When hexagonal InRh<sub>3</sub>Ca<sub>2</sub> (P6<sub>3</sub>/mmc, hexagonal) is calculated with r2SCAN, the bulk modulus is 109 GPa.

When triclinic Bi<sub>3</sub>As<sub>5</sub>O<sub>12</sub> (P1, triclinic) is calculated with r2SCAN+D4, the volume is 15.4 Å³/atom.

When tetragonal AlTcSi (P4/nmm, tetragonal) is calculated with r2SCAN, the density is 6.33 g/cm³, the energy above competing phases is -127 meV/atom and the cohesive energy is 5.52 eV/atom.

We ran r2SCAN on a tetragonal GaZn<sub>2</sub>PN<sub>4</sub>(123) slab (I-4, tetragonal) (remark: may be polar) and found that its surface energy is 2.51 J/m2.

When LiAl3Sb2Te2 (P-4m2) is calculated with HSE06, the calculated band gap is 2.01 eV.

When tetragonal V<sub>4</sub>TiC (I4/mmm, tetragonal) is calculated with r2SCAN, the volume is 12.8 Å³/atom.

When monoclinic TaAuLi<sub>2</sub>Te<sub>4</sub> (C2/m, monoclinic) is calculated with r2SCAN, the shear modulus is 15 GPa and the Young's modulus is 40 GPa.

We ran perturbation theory (r2SCAN) on tetragonal Bi<sub>2</sub>Mg<sub>5</sub>Sb<sub>8</sub> (I4<sub>1</sub>22, tetragonal) (temperature: 900, bands: hse06, carriers: electrons, doping: 19) and found that its electronic permittivity, as AMSET was given it is 15.1.

When tetragonal hafnium oxide is calculated with HSE06, the magnetic moment is 0.00 μB/atom.

We ran HSE06+D3 on tetragonal SnIn<sub>2</sub>CdP<sub>4</sub> (I-4, tetragonal) and found that its magnetic moment is 0.00 μB/atom.

When Li2SrTiSe4 (I-42m) is calculated with r2SCAN, the volume is 24.8 Å³/atom.

When tetragonal SnAlLiS<sub>4</sub> (I-4, tetragonal) is calculated with r2SCAN+rVV10, the magnetic moment is 0.00 μB/atom.

We ran vdW-DF3-opt2 on rhombohedral molybdenum diboride (R-3m, rhombohedral) and found that its magnetic moment is 0.00 μB/atom.

We ran r2SCAN+rVV10 on Nb5GaSn2 (I4/mcm) and found that its formation energy is -0.34 eV/atom.

When CaGaB2O5(OH) (Pna21) is calculated with r2SCAN, averaged at 300 K, over all directions, the mean hole mass is 10.69 mₑ.

We ran r2SCAN+rVV10 on rhombohedral Ca<sub>2</sub>SrLi<sub>2</sub>Ge<sub>2</sub>Te<sub>4</sub>Se<sub>2</sub> (R-3m, rhombohedral) and found that its static dielectric constant is 51.7.

When orthorhombic potassium germanyl phosphate (Pna2<sub>1</sub>, orthorhombic) is calculated with r2SCAN, the density is 3.69 g/cm³, the energy above competing phases is -24 meV/atom and the cohesive energy is 5.03 eV/atom.

We ran r2SCAN on monoclinic HfBaSe<sub>3</sub> (P2<sub>1</sub>/c, monoclinic) and found that its formation energy is -1.90 eV/atom.

We ran a fit to the RPA's screening (on r2SCAN's bands) on bixbyite Al2O3 (Ia-3) and found that its inverse range of the screening is 1.48 Å⁻¹.

We ran r2SCAN+rVV10 on orthorhombic SnZnO<sub>2</sub> (Pnnm, orthorhombic) and found that its magnetic moment is 0.00 μB/atom.

We ran r2SCAN+rVV10 on InSbSi2Te6 (R3) (temperature: 300) and found that its lattice thermal conductivity along c at 300 K by the Boltzmann equation in r2SCAN is 0.70 W/(m K).

When monoclinic Ni<sub>4</sub>WTa<sub>3</sub>B<sub>4</sub> (Pm, monoclinic) (gap: HSE06, wavelength: 193, period: 100, width: 30, height: 150) is calculated with r2SCAN, with independent particles, the film's refractive index n at 193 nm is 2.11 and the film's extinction coefficient k at 193 nm is 2.17.

When Bi2Ir2O7 (Fd-3m) (gap: HSE06, wavelength: 248, period: 100, width: 30, height: 150) is calculated with r2SCAN, with independent particles, the film's refractive index n at 248 nm is 2.76 and the film's extinction coefficient k at 248 nm is 1.44.

We ran HSEsol on K3(O2)I (P4/mmm) and found that its volume is 26.6 Å³/atom.

We ran r2SCAN on trigonal scandium oxysulfide (P-3m1, trigonal) and found that its bulk modulus is 149 GPa.

When CrAlMgO<sub>4</sub> spinel (Imma, orthorhombic) is calculated with r2SCAN+U, the calculated least direct gap is 3.72 eV.

We ran r2SCAN on 3R-calcium disilicide (R-3m, rhombohedral) and found that its density is 2.38 g/cm³, its energy above competing phases is -16 meV/atom, its cohesive energy is 4.24 eV/atom and its states at Fermi level is 0.22 per eV per atom. When CaSi2 (hexagonal, R-3m) is measured, the density is 2.456 g/cm³.

We ran r2SCAN on tetragonal ordered K<sub>0.5</sub>Li<sub>0.5</sub>O (P4/nmm, tetragonal) and found that its magnetic moment is 0.00 μB/atom.

We ran r2SCAN+DMFT at 600 K with a fixed double counting, paramagnetic, with an assumed rate for phonons on tetragonal Mn<sub>3</sub>Cr<sub>2</sub>As<sub>3</sub> (I4/mmm, tetragonal) (double counting: fixed, bands: r2scan, kelvin: 600) and found that its resistivity at 600 K by DMFT is 236 μΩ cm and its paramagnet's Seebeck coefficient at 600 K by DMFT is -11 μV/K.

When trigonal V<sub>2</sub>Si<sub>3</sub>O<sub>9</sub> (P321, trigonal) is calculated with r2SCAN+U, the volume is 13.4 Å³/atom.

When a hexagonal IrOs<sub>3</sub>B<sub>4</sub>(10-10) slab (P-6m2, hexagonal) is calculated with r2SCAN, the surface energy is 2.68 J/m2.

We ran r2SCAN on monoclinic gallium vanadate (Pc, monoclinic) and found that its density is 2.70 g/cm³, its energy above competing phases is 36 meV/atom and its cohesive energy is 5.44 eV/atom.